As1 Ga1 Ni2 O6 (R3, #146), with the lattice vectors of SbNi$_2$GaO$_6$
functional: DFT (r2SCAN)
total magnetic moment per atom: 0.00 μB per atom

In4 Sb1 Se3 (I4/mmm, #139), (001)-plane biaxial strain: +1%
functional: PET-OMAD-S (machine-learned potential)
volume per atom: 25.4 A^3/atom

Ag2Cu3Al5 (Cm), -1.6% biaxial strain in the (100) plane
functional: DFT (r2SCAN)
DOS within ~0.2 eV of E$_F$: 0.219 states/eV per atom
strain energy: 5.093 meV atom⁻¹
mean in-plane stress σ$_∥$ (positive = tensile): -3.473 GPa

ditungsten boride (I4/mcm, #140), -1.5% uniaxial strain parallel to [001]
functional: TPSS
DOS within ~0.2 eV of E$_F$: 0.590 states/eV per atom

Ni1 Re5 (P4/mmm, #123)
functional: PET-OMat-S (machine-learned potential)
volume per atom: 14.4 A^3/atom

Fe1 Ni5 Pd2 (I4/mmm, #139), under an applied pressure of 1.5 GPa
functional: BEEF-vdW
volume per atom: 12.3 A^3/atom

Si3 Ti1 Zr1 (Cmmm, #65)
functional: DFT (r2SCAN)
volume per atom: 17.1 A^3/atom

W3MoSe4Te4 (Cm), +2% uniaxial strain along [100]
functional: r²SCAN+D3(BJ)
length of lattice vector a: 28.86 angstrom
lattice parameter b: 3.413 angstrom
c: 5.901 angstrom
mass density: 8.623 g/cm3
average nearest-neighbour interatomic distance: 2.593 angstrom
minimum first-shell coordination distance d$_{min}$ of Mo: 2.537 angstrom

Ag1 Li1 P2 Sr2 (Pmm2, #25)
functional: DFT (r2SCAN)
mass density: 4.220 g/cm3
average nearest-neighbour interatomic distance: 2.742 angstrom
length of lattice vector a: 4.273 angstrom
lattice parameter b: 4.330 angstrom
c: 14.97 angstrom
mean Ag-site bond distance (CN = 3): 2.529 angstrom

Ba1 Nb4 O6 (P4/mmm, #123)
functional: r²SCAN+rVV10
DOS within ~0.4 eV of E$_F$: 0.231 states/eV per atom

As1 Ba1 Sb1 (P2$_1$/m, #11), +1% uniaxial strain parallel to [001]
functional: OFR2
remark: doubtful
DOS within ~0.2 eV of E$_F$: 0.317 states/eV per atom

Cr4 Mo1 Ta1 Ti2 (Pmmm, #47)
functional: MACE-MPA-0 (machine-learned potential)
Hill shear modulus: 62.73 GPa
Young's modulus (Voigt–Reuss–Hill average): 169.6 GPa
Poisson's ratio (Hill): 0.352
longitudinal wave velocity of the polycrystalline aggregate: 5.677 km s⁻¹
S-wave velocity of the polycrystalline material: 2.716 km s⁻¹
θ$_D$ from the mean sound velocity: 375.7 K

F1 I2 La1 (R3m, #160)
functional: rev-vdW-DF2
hole effective mass (harmonic mean over directions): 0.718 mₑ
Hill shear modulus: 13.17 GPa
Young's modulus (Voigt–Reuss–Hill average): 33.76 GPa
elastic tensor component C$_{11}$: 75.36 GPa
elastic tensor component C$_{12}$: 30.99 GPa

Ag1 Pd1 Rh1 Zr1 (Pmmm, #47)
functional: PET-OMat-S (machine-learned potential)
heat of formation: -0.57 eV atom⁻¹

C$_8$H$_6$Br$_2$N$_2$ (Pca2$_1$, #29)
functional: r²SCAN+D3(BJ)
volume per atom: 11.8 A^3/atom

NaLiRu2O6 (C2)
functional: DFT (LDA)
calculated bandgap: 0.00 eV

silicon arsenide (R3m, #160), with the lattice vectors of SiP
functional: rVV10
Hill shear modulus: 33.88 GPa
Young's modulus (Voigt–Reuss–Hill average): 86.73 GPa
elastic tensor component C$_{11}$: 183.0 GPa
elastic tensor component C$_{12}$: 52.06 GPa
elastic tensor component C$_{13}$: 28.10 GPa

Cd4SeSPo2 (Ama2)
functional: hybrid DFT (HSE06)
ΔE relative to the I$\bar{4}$ configuration: 10.97 meV atom⁻¹

Bi2Te3 (Fdd2), +1% biaxial strain in the (100) plane
functional: DFT (PBEsol)
calculated bandgap: 0.34 eV
observed: unstrained Bi2Te3 (R-3m): band gap 0.15 eV (0 K)

C12H4I4Te2S4 (P-1)
functional: r²SCAN+D3(BJ)
heat of formation: 0.23 eV atom⁻¹

Se1 Te1 Zr1 (C2/m, #12)
functional: r²SCAN+D3(BJ)
length of lattice vector a: 14.48 angstrom
lattice parameter b: 3.890 angstrom
c: 6.729 angstrom
mass density: 5.793 g/cm3
average nearest-neighbour interatomic distance: 2.754 angstrom

Ag5 F4 I1 (I4/m, #87), (001)-plane biaxial strain: +2.25%
functional: PET-MAD-S 1.6 (machine-learned potential)
strain energy: 6.419 meV atom⁻¹
mean in-plane stress σ$_∥$ (positive = tensile): 2.491 GPa

α-quartz silica, +2.4% [11$\bar{2}$0]/[0001] shear strain
functional: DD-RSH-CAM
calculated bandgap: 10.72 eV
observed: unstrained SiO2 (α-quartz, P3121): band gap 8.9 eV

Kr (P63/mmc)
functional: r²SCANh
calculated bandgap: 8.77 eV
observed: Kr (solid, Fm-3m): band gap 11.61 eV